hybrid DFT (HSE06) gives VPd6In (space group P4/mmm) a density of states within about 0.2 eV of the Fermi level of 0.406 states/eV per atom, a spin polarisation near the Fermi level of 2.48 % and a largest spin moment on one atom of 1.990 μB.
rev-vdW-DF2 predicts that FeC4O4 (space group Ibam) has a volume of 14.0 Å³/atom.